ordered AlP₀.₂As₀.₈ (I4̄m2, no. 119); PET-MAD-S 1.6 (machine-learned potential); ΔHf -0.64 eV/atom
PtSeTe (P3m1, no. 156), (112̄0) surface, 5.9 Å thick; DFT-r2SCAN; DOS within ~0.2 eV of EF 0.384 states/eV per atom
Zn₂CdMgTe₄ (Cm, no. 8), (010) surface, 4.5 Å thick; DFT-PBE; mean distance to the closest neighbouring atom 2.645 angstrom; slab thickness between the outermost nuclei 2.944 angstrom; min. internuclear distance 2.588 angstrom
PdHfSi (Pnma, no. 62); HSEsol; computed energy gap between occupied and unoccupied states 0.000 eV
ordered Hf₀.₂₅Zr₀.₇₅N (Pmmm, no. 47); WC; DOS within ~0.4 eV of EF 0.316 states/eV per atom
ordered GeS₀.₄Te₀.₆ (Cm, no. 8), (010) surface, 4.0 Å thick; DFT-PBE (remark: doubtful: it includes the strain energy of another functional's geometry); γ_surf 0.09 J m⁻²
MoTiN₂ (P3̄m1, no. 164), (101̄0) surface, 7.4 Å thick; DFT-PBEsol; E_vac − EF 4.31 eV
zinc-blende GaP (F-43m), (110) surface, 9.7 Å film; DFT-PBEsol; electron affinity (EA) 4.46 eV [experimental value: electron affinity = 3.45 eV (single crystal, (110) face, cleaved surface, approximate preliminary value, photoemission)]
ordered PdSi₀.₇₅Ge₀.₂₅ (Pm, no. 6); AM05 (remark: doubtful: it includes the strain energy of another functional's geometry); E_mix (ref. PdSi and PdGe, both Pnma) 5.514 meV per atom
B₄N₃P (R3̄m, no. 166), nanosheet, 5L; PBE+D3(BJ) (remark: doubtful); electron affinity (EA) 3.25 eV
AlScYN₃ (P3m1, no. 156), (112̄0) surface, 9.5 Å thick; DFT-PBE; electron affinity (EA) 2.18 eV
Mg2PBr (R3m), (11-20) surface, 4.2 Å film; SCAN; computed minimum direct band gap 2.480 eV
Si₃C (P4̄m2, no. 115), Oᵢ⁰ center, silicon-rich, 32 atoms/cell; DFT-PBE; energy of formation -2.36 eV
MgSiO₃ (C2/m, no. 12), (100) surface, 12.3 Å thick; vdW-DF; E_vac − E_VBM 7.84 eV
Ti3CN2 (I4/mmm); DFT-PBEsol; DOS within ~0.2 eV of EF 0.345 states/eV per atom
BiSb₃Se₆, Ti_Sb center (site 1 of 3) in a sheet, 1 out of 6; DFT-r2SCAN; total spin magnetic moment of the cell 1 Bohr magnetons; largest atomic spin magnetic moment 0.880 Bohr magnetons
ordered Hg₀.₅Zn₀.₅Se (R3m, no. 160), (112̄0) surface, 8.5 Å thick; DFT-PBE; mean distance to the closest neighbouring atom 2.496 angstrom; slab thickness between the outermost nuclei 7.139 angstrom; min. internuclear distance 2.430 angstrom
TaTiSiGe (Pmm2, no. 25); rev-vdW-DF2; incompressibility 150 GPa
MnS2 (Pa-3), Fe substituting for Mn, 25% Fe; DFT-PBE; DOS within ~0.4 eV of EF 0.448 states/eV per atom; DOS spin polarization near EF -87.38 %; total spin magnetic moment of the cell 3.013 Bohr magnetons; largest atomic spin magnetic moment 1.177 Bohr magnetons
CoAgAl (P3m1), (11-20) surface, 7.0 Å film; MACE-MPA-0 (machine-learned potential); γ_surf 1.11 J m⁻²
WSeTe (R3m, no. 160), nanosheet, 2L; DFT (LDA) (remark: doubtful); E_vac − E_VBM 5.56 eV
ordered Mg₀.₅Zn₀.₅Se (P6₃mc, no. 186), (101̄0) surface, 10.8 Å thick; DFT (LDA) (remark: doubtful: it includes the strain energy of another functional's geometry); γ_surf 0.54 J m⁻²
HfSSe, sheet; SCAN; electron affinity (EA) 5.12 eV
PbSe, film with its surfaces parallel to the (110) planes, ~15 Å thick, outermost Pb replaced by Cd; DFT-PBE; electron affinity (EA) 4.61 eV
Ge₂Bi₃SbTe₈ (Pm, no. 6); DFT (LDA) (remark: doubtful: it includes the strain energy of another functional's geometry); ΔHf -0.15 eV/atom
NiRuGe₄ (R3̄m, no. 166), (112̄0) surface, 8.1 Å thick; DFT-PBEsol; γ_surf 1.14 J m⁻²
In2Ga2SSe3 (P3m1), Ge substituting for Ga (next to 1 In and 3 Se), under +1% of biaxial strain in the (0001) plane (on the ordered crystal's own axes), 1 in 8; PBE+D3(BJ); ΔE_sub 1.31 eV
InGaSb2 (P1), neutral Sb vacancy (next to 2 Ga and 2 In), 36-atom cell; DFT (LDA); computed energy gap between occupied and unoccupied states 0.000 eV
Ge₃C (P6̄m2, no. 187), (112̄0) surface, 3.6 Å thick; DFT (LDA); E_vac − EF 4.83 eV
2H-SnS₂, nanosheet, 2L; DFT (LDA); E_vac − E_VBM 6.89 eV [experimental value: SnS2 (P-3m1): ionisation energy = 6.54 eV]
AlCsO₂ (Fd3̄m, no. 227), v_Cs⁰ center, supercell size: 32 atoms; DFT-PBE (remark: doubtful: the moment doesn't fit the electron count, so bands are partly filled on this k-mesh); total spin magnetic moment of the cell 0.726 Bohr magnetons; largest atomic spin magnetic moment 0.079 Bohr magnetons
ordered Sn₂.₅Ge₀.₅C₂ (Cm, no. 8), v_C⁰ center (site 4 of 4), 30-atom supercell, referenced to the pure elements; r²SCAN+rVV10; energy of formation -0.17 eV